Calculated properties

1. a-SiO₂ (4.1 OH/nm²), inhibitor layer of imidazole (bound by imidazole → imidazole*), in-plane cell area 1.45 nm²: optB88-vdW//r2SCAN+rVV10 (remark: r2SCAN+rVV10 missed its lab check on layers' densities and losses; one patch of a glass that a learned potential made; the slab has a lower form; this layer may not form) saturation coverage, until sites run out or further molecules gain over 0.5 eV less than the first 4.1 molecules per nm²
2. Pca2₁ Hf₀.₅Zr₀.₅O₂ with 3.12% Mg on cation sites, compensated by vacancies on 1.56% of O sites, (111) thin film under 0% biaxial strain, one quasirandom Zr₁₆Hf₁₅MgO₆₃ supercell: r2SCAN+rVV10 effective coordination number of Mg 5.5, mean bond distance of Mg to its bonded neighbours 2.105 Å, effective coordination number of Hf 6.7, mean bond distance of Hf to its bonded neighbours 2.129 Å, effective coordination number of Zr 6.7, mean bond distance of Zr to its bonded neighbours 2.143 Å
3. RuAl (Pm3̄m), step along [011] on the Al-terminated (100) surface, most stable PBEsol step-edge termination at mid-range chemical potentials (least coordinated atom: Al, CN 6), stoichiometric, without reconstruction, 1 layer high, derived from the (5 1̄ 1) vicinal face with 10.5 Å terraces: LDA on rescaled PBEsol geometries (remark: the same calculation in r2SCAN+rVV10 missed its lab check) step formation energy E_step per unit cell along the step 1308 meV, E_step per unit length 312.4 meV/Å
4. cubic diamond (C), Naᵢ, defects of charge +1, ignoring scattering from mobile carriers: PBEsol (partly with r2SCAN force constants) + T-matrix and Boltzmann transport (remark: the same calculation in r2SCAN missed its lab check on dopants that give free carriers; from a small supercell, whose images affect the defect strongly) defect density required to reduce the lattice thermal conductivity by 10% at 300 K 1.3e+18 per cm³, defect density required to reduce the lattice thermal conductivity by 50% at 300 K 1.8e+19 per cm³
5. gaseous IrCp(CO)(py)⁺, doublet, cation of: carbonyl(cyclopentadienyl)(pyridine)iridium: ωB97X-D3(BJ) zero point energy (ZPE) 5.070 eV
6. amorphous gallium zinc oxide with an atomic Ga:Zn ratio of 1:2, Ga atom (neighbours O at 1.83, 1.85 and 1.88 Å; nearest metal Zn at 2.68 Å; 3.48 Å from the defect) with the most spin in its sphere at an O vacancy holding one H (charge 0; as H on metal; the missing O was bonded to 2 Ga and 2 Zn; nearest metals Ga at 1.8 Å, Zn at 2.6 Å, Zn at 2.8 Å, Zn at 3.3 Å and Ga at 3.4 Å): HSE06 on r2SCAN geometries (remark: a learned potential made the glass; this form is never the stable one in HSE06) s-channel spin population in the atom's projector augmented-wave sphere 0.082 electrons, p-orbital spin population in the atom's PAW sphere 0.111 electrons, local d spin magnetization in the PAW sphere 0.014 electrons
7. free pair of neutral phosphorus and nickel atoms, lowest state found, a positive value means Ni is the positive end of the dipole: scalar-relativistic r2SCAN electric dipole moment μ(r = 1.1 Å) 0.41 D, electric dipole moment μ(r = 1.2 Å) 0.87 D, electric dipole moment μ(r = 1.3 Å) 1.22 D, electric dipole moment μ(r = 1.4 Å) 1.06 D, electric dipole moment μ(r = 1.5 Å) 1.36 D, electric dipole moment μ(r = 1.6 Å) 1.62 D
8. gas-phase dissociation SiCl2(SMe)⁺ → SiCl2 + SMe⁺: ωB97M-V//ωB97X-D3(BJ) (remark: not checked against measurements) dissociation energy at 0 K 3.95 eV
9. H–Ge(100)(2×1) with one Ge–H bond per dimer atom, band of the symmetric Mo-O stretch of O bonded to Mo (one mode per cell) at the reacting site after the step Ge-H* + MoO2Cl2 → Ge-MoO2Cl* + HCl, 1.3 nm² per periodic cell: DFT-PBEsol (remark: not checked against measurements; the product may have lower forms) IR intensity per cell with the field normal to the surface 52 km/mol
10. hcp Ca (P63/mmc): DFT-r2SCAN (remark: not checked against measurements) Ca-s fraction of the projected DOS at the Fermi energy 13 %, Ca p-orbital share of the PDOS at EF 47 %, Ca d-state weight in the summed PDOS at EF 40 %
11. gas-phase reaction GaBr3 + H2O → GaBr2(OH) + HBr: PBE0-D3(BJ) (remark: not checked against measurements) ΔH_rxn at 298 K 67.0 kJ/mol, ΔS(298 K, 1 bar) for the reaction 11 J/(mol K)
12. amorphous In-Zn oxide (In:Zn = 2:1), O atom (bonded to 2 In and 2 Zn; 3.78 Å from the defect) at interstitial H (charge -1; as a hydroxyl; nearest metals Zn at 2.2 Å, In at 2.6 Å, Zn at 2.9 Å, In at 3.1 Å and In at 3.1 Å): DFT-r2SCAN (remark: such values missed their lab check; a learned potential made the glass; the structure isn't a minimum in HSE06; it may ionize in a larger cell; metals trap two of the electrons, and in HSE06 such forms are almost never as stable as charge +1; includes a lasting rearrangement of the glass) ¹⁷O quadrupolar coupling constant C_Q -3.15 MHz, electric-field-gradient (EFG) asymmetry η 0.30
13. β-Si₃N₄ (P6₃/m), La_Si, charge state -1, off-site La (interstitial–vacancy-like), free-carrier scattering neglected, defect concentration 1×10²⁰ cm⁻³, directionally averaged: HSE06 (partly with r2SCAN force constants) + T-matrix and Boltzmann transport (remark: the same calculation in r2SCAN missed its lab check on dopants that give free carriers; this method makes the pure crystal's conductivity far too high) κL (300 K, defect mass perturbation only) 78.1 W/m-K
14. InGaZnO₄ (amorphous), Ga atom (bonded to 4 O; 3.57 Å from the defect) at an O vacancy (charge +2; the missing O was bonded to 2 In and 1 Ga; nearest metals In at 2.3 Å, In at 2.5 Å, Ga at 3.0 Å, In at 3.2 Å and Ga at 3.4 Å): HSE06 on r2SCAN geometries (remark: such values missed their lab check; a learned potential made the glass) ⁷¹Ga C_Q 14.8 MHz
15. wurtzite AlN (P6₃mc), H_N, neutral charge state, relaxed off-site H, interstitial-vacancy-like configuration: DFT-r2SCAN H displacement from the ideal lattice site 1.73 Å
16. polar orthorhombic Hf₀.₅Zr₀.₅O₂ with Ce substituting for 12.5% of the cations, (001) thin film under 0% biaxial strain, one quasirandom Hf₁₄Zr₁₄Ce₄O₆₄ supercell: DFT-r2SCAN (remark: not checked against measurements) a lattice parameter 5.305 Å, unit-cell parameter b 5.105 Å, lattice constant c 5.138 Å